First-principles data

detailed balance with unit sticking on RPBE//rev-vdW-DF2 run on adsorbed Al(CH2CHCH2)(C2H5)2 on Al-terminated NiAl(100) (remark: the same calculation in rev-vdW-DF2 missed its lab check on binding energies; some starts fell apart, so it may be short-lived) finished: log₁₀ of the desorption rate coefficient in s⁻¹ at 200 °C = 6.7, log₁₀ of the desorption rate coefficient in s⁻¹ at 300 °C = 9.0, log₁₀ of the desorption rate coefficient in s⁻¹ at 400 °C = 10.5
detailed balance with unit sticking on optB88-vdW//rev-vdW-DF2 run on CH3NCH2 adsorbed on Pt(111) (remark: the same calculation in rev-vdW-DF2 missed its lab check on binding energies) finished: log₁₀ of the desorption rate coefficient in s⁻¹ at 200 °C = 2.6, log₁₀ of the desorption rate coefficient in s⁻¹ at 300 °C = 5.3, log₁₀ of the desorption rate coefficient in s⁻¹ at 400 °C = 7.2
detailed balance with unit sticking on r²SCAN+rVV10//rev-vdW-DF2 run on Cu(hfac)2 adsorbed on Al/Cu-terminated η2-CuAl(001) (axes b < c < a), hfac: hexafluoroacetylacetonate (remark: the same calculation in rev-vdW-DF2 missed its lab check on binding energies) finished: log₁₀ of the desorption rate coefficient in s⁻¹ at 200 °C = -38.3, log₁₀ of the desorption rate coefficient in s⁻¹ at 300 °C = -28.3, log₁₀ of the desorption rate coefficient in s⁻¹ at 400 °C = -21.3
detailed balance with unit sticking on r²SCAN+rVV10//rev-vdW-DF2 run on CH3NCH2 adsorbed on the Co/Si termination of CoSi2(110) (remark: the same calculation in rev-vdW-DF2 missed its lab check on binding energies) finished: log₁₀ of the desorption rate coefficient in s⁻¹ at 200 °C = -3.9, log₁₀ of the desorption rate coefficient in s⁻¹ at 300 °C = -0.2, log₁₀ of the desorption rate coefficient in s⁻¹ at 400 °C = 2.4
detailed balance with unit sticking on optB88-vdW//rev-vdW-DF2 run on Al(C2H5)2Cp adsorbed on Al/Ru-terminated RuAl(110) (remark: the same calculation in rev-vdW-DF2 missed its lab check on binding energies; an adsorbate's ring lies on the surface, and has nearly left its metal) finished: log₁₀ of the desorption rate coefficient in s⁻¹ at 200 °C = -11.4, log₁₀ of the desorption rate coefficient in s⁻¹ at 300 °C = -5.7, log₁₀ of the desorption rate coefficient in s⁻¹ at 400 °C = -1.7
detailed balance with unit sticking on optB88-vdW//rev-vdW-DF2 run on Al(acac)Cl2 adsorbed on Al/Cu-terminated θ-CuAl2(101), acac: acetylacetonate (remark: the same calculation in rev-vdW-DF2 missed its lab check on binding energies; some starts fell apart, so it may be short-lived) finished: log₁₀ of the desorption rate coefficient in s⁻¹ at 200 °C = 6.4, log₁₀ of the desorption rate coefficient in s⁻¹ at 300 °C = 8.7, log₁₀ of the desorption rate coefficient in s⁻¹ at 400 °C = 10.2
detailed balance with unit sticking on r²SCAN+rVV10//rev-vdW-DF2 run on AlBr adsorbed on Al-terminated D023-ZrAl3(110) (remark: the same calculation in rev-vdW-DF2 missed its lab check on binding energies; some starts fell apart, so it may be short-lived) finished: log₁₀ of the desorption rate coefficient in s⁻¹ at 200 °C = -8.8, log₁₀ of the desorption rate coefficient in s⁻¹ at 300 °C = -4.5, log₁₀ of the desorption rate coefficient in s⁻¹ at 400 °C = -1.5
detailed balance with unit sticking on optB88-vdW//rev-vdW-DF2 run on CH3NH2 adsorbed on Al-terminated Ni2Al3(10-11) (remark: the same calculation in rev-vdW-DF2 missed its lab check on binding energies) finished: log₁₀ of the desorption rate coefficient in s⁻¹ at 200 °C = 3.4, log₁₀ of the desorption rate coefficient in s⁻¹ at 300 °C = 5.6, log₁₀ of the desorption rate coefficient in s⁻¹ at 400 °C = 7.1
detailed balance with unit sticking on optB88-vdW//rev-vdW-DF2 run on CH2CNH adsorbed on the (010) surface of NiSi with mixed Ni/Si termination (lattice parameters b < a < c) (remark: the same calculation in rev-vdW-DF2 missed its lab check on binding energies) finished: log₁₀ of the desorption rate coefficient in s⁻¹ at 200 °C = -10.4, log₁₀ of the desorption rate coefficient in s⁻¹ at 300 °C = -5.4, log₁₀ of the desorption rate coefficient in s⁻¹ at 400 °C = -1.9
detailed balance with unit sticking on RPBE//rev-vdW-DF2 run on adsorbed SiH2F2 on Si-terminated Mo5Si3(110) (remark: the same calculation in rev-vdW-DF2 missed its lab check on binding energies) finished: log₁₀ of the desorption rate coefficient in s⁻¹ at 200 °C = 11.1, log₁₀ of the desorption rate coefficient in s⁻¹ at 300 °C = 12.1, log₁₀ of the desorption rate coefficient in s⁻¹ at 400 °C = 12.7
detailed balance with unit sticking on rev-vdW-DF2 run on CO adsorbed on Ir(100) (remark: this method missed its lab check on binding energies) finished: log₁₀ of the desorption rate coefficient in s⁻¹ at 200 °C = -7.5, log₁₀ of the desorption rate coefficient in s⁻¹ at 300 °C = -3.5, log₁₀ of the desorption rate coefficient in s⁻¹ at 400 °C = -0.7
detailed balance with unit sticking on optB88-vdW//rev-vdW-DF2 run on Si-terminated HfSi(210) (lattice constants b < c < a) with adsorbed CO2 (remark: the same calculation in rev-vdW-DF2 missed its lab check on binding energies) finished: log₁₀ of the desorption rate coefficient in s⁻¹ at 200 °C = 1.7, log₁₀ of the desorption rate coefficient in s⁻¹ at 300 °C = 4.2, log₁₀ of the desorption rate coefficient in s⁻¹ at 400 °C = 6.0
detailed balance with unit sticking on optB88-vdW//rev-vdW-DF2 run on CF4/Rh(100) (remark: the same calculation in rev-vdW-DF2 missed its lab check on binding energies) finished: log₁₀ of the desorption rate coefficient in s⁻¹ at 200 °C = 12.7, log₁₀ of the desorption rate coefficient in s⁻¹ at 300 °C = 12.9, log₁₀ of the desorption rate coefficient in s⁻¹ at 400 °C = 13.0